Computed values

HSEsol predicts that tetragonal titanium vanadium silicide (TiVSi) (P4/nmm, #129) (remark: without LO-TO splitting) has a highest zone-center phonon frequency of 428 cm-1.
DFT (PBEsol) gives orthorhombic Ba1 In2 Se2 Te2 (Cccm, #66) a static dielectric constant of 13.
DFT (r2SCAN) predicts that monoclinic BaCO3 (P21/m) has a mean distance from the C site to its 3 nearest neighbours of 1.294 Å.
DFT (PBEsol) gives monoclinic Ta-Nb compound TaNb$_{5}$ (C2/m, #12) a bulk modulus of 186 GPa.
HSE06+D3(BJ) gives rhombohedral nickel telluride (NiTe) (R$\bar{3}$m, #166) (+1% axial strain in the [1$\bar{1}$00] direction) a computed band gap of 0.0 eV.
hybrid DFT (HSE06) predicts that Ti2VSn (Ama2) has a density of states within about 0.2 eV of the Fermi level of 0.966 states/eV per atom.
hybrid DFT (HSE06) predicts that RhPdAg4 (Pmmm) has a computed band gap of 0.0 eV.
vdW-DF-C09 gives ZrInSn (Cmcm) a density of states within about 0.2 eV of the Fermi level of 0.515 states/eV per atom.
hybrid DFT (HSE06) gives tetragonal As2 Bi1 Ga4 P1 (I$\bar{4}$, #82) ((110) plane strained biaxially by -0.8%) a computed smallest direct gap of 0.741 eV.
DFT (r2SCAN) gives Cs2RbInF6 (R-3) a formation energy of -3.0 eV/atom.
MACE-MPA-0 (machine-learned potential) gives monoclinic Ga2 In2 S5 Se1 (C2, #5) a bulk modulus of 74 GPa.
DFT-LDA predicts that HgZn5S4Te2 (R3) (remark: doubtful: it includes the strain energy of another functional's geometry) has a formation energy of -0.6 eV/atom.
DFT (PBEsol) predicts that Mg2SO (Cmmm) (+5.4% shear strain between [010] and [100]) has a lowest optical phonon at the zone centre (negative if imaginary) of 55.53 cm⁻¹, a mean electronic relative permittivity of 3.778 and a long-wavelength refractive index (mean over directions) of 1.944.
DFT (PBEsol) predicts that rhombohedral Cd3 Mg2 S1 Se4 (R3m, #160) has a mean electron effective mass of 0.11 m_e.
hybrid DFT (HSE06) predicts that cubic Co-Pd-Mn compound Co$_{3}$PdMn$_{4}$ (Im$\bar{3}$m, #229) has a net magnetic moment of 2.7 μB/atom.
DFT (r2SCAN) predicts that rhombohedral magnesium cadmium oxide (MgCdO$_{2}$) (R$\bar{3}$m, #166) ((0001) plane strained biaxially by -1%) has an energy relative to the unstrained cell of 2.231 meV/atom and a mean in-plane stress, positive in tension of -3.023 GPa.
evGW0@r2SCAN predicts that tetragonal beryllium mercury sulfide (BeHg$_{3}$S$_{4}$) (I$\bar{4}$2m, #121) has a computed band gap of 1.4 eV.
DFT (r2SCAN) gives cubic zinc yttrium oxide (ZnY$_{2}$O$_{4}$) (Fd$\bar{3}$m, #227) a static dielectric constant of 16.
BEEF-vdW predicts that hexagonal Au-Ag-Al compound Au$_{3}$Ag$_{3}$Al$_{2}$ (P$\bar{6}$2m, #189) (remark: doubtful: it includes the strain energy of another functional's geometry) has a formation energy of -0.2 eV/atom.
hybrid DFT (HSE06) predicts that Cd3PbSe4 (R3m) has a computed smallest direct gap of 1.867 eV.
hybrid DFT (HSE06) predicts that SrScAg5 (I-4m2) has a density of states within about 0.2 eV of the Fermi level of 0.404 states/eV per atom.
DFT (r2SCAN) predicts that tetragonal Mg1 N1 O1 Sc1 (P4/mmm, #123) (7.5 GPa) (remark: without LO-TO splitting) has a highest zone-center phonon frequency of 581 cm-1.
BEEF-vdW gives monoclinic C1 Ge3 Hf1 Pb1 Si2 (Cm, #8) a volume of 22 Å³/atom.
M06-SX gives orthorhombic Ag2 Au2 Se1 Te1 (Cmm2, #35) (remark: doubtful: it includes the strain energy of another functional's geometry) an energy of mixing from Ag4TeSe and Au4TeSe in the P4mm structure of -36.52 meV/atom.
hybrid DFT (HSE06) predicts that tetragonal Ca-Au-Mg compound Ca$_{2}$AuMg (P4/mmm, #123) has a density of states within about 0.2 eV of the Fermi level of 0.695 states/eV per atom, a mean Fermi velocity of 5.572 10⁵ m/s, a shear modulus (Hill average) of 16.69 GPa, a Young's modulus (Hill average) of 43.12 GPa, an elastic constant C11 of 51.48 GPa and an elastic constant C12 of 20.91 GPa.
PET-OMat-S (machine-learned potential) predicts that orthorhombic magnesium cadmium zinc telluride (MgCd$_{2}$Zn$_{2}$Te$_{5}$) (Imm2, #44) has a lowest optical phonon at the zone centre (negative if imaginary) of 31.15 cm⁻¹.
DFT-LDA gives orthorhombic Ta-Nb-V compound TaNb$_{2}$V$_{2}$ (Cmcm, #63) a density of states within about 0.4 eV of the Fermi level of 1.505 states/eV per atom.
EV93 predicts that orthorhombic sodium indium bromide (NaIn$_{2}$Br$_{3}$) (Immm, #71) has a computed band gap of 2.0 eV.
DFT-LDA gives tetragonal Sc-Au-In compound Sc$_{2}$AuIn (P4/mmm, #123) (0.5 GPa) (remark: doubtful) a mean Fermi velocity of 3.215 10⁵ m/s.
hybrid DFT (HSE06) predicts that monoclinic Ni-Sn compound Ni$_{5}$Sn (C2/m, #12) has a bulk modulus of 190 GPa.
DFT (r2SCAN) gives monoclinic Ba1 Bi2 O2 Sr1 Te3 (Cm, #8) (keeping the BaSrBi$_{2}$O$_{2}$Se$_{3}$ lattice) a lowest optical phonon at the zone centre (negative if imaginary) of 53.17 cm⁻¹.
hybrid DFT (HSE06) predicts that cubic Sc-Rh-Pd compound Sc$_{2}$RhPd (Fm$\bar{3}$m, #225) has a volume of 17 Å³/atom.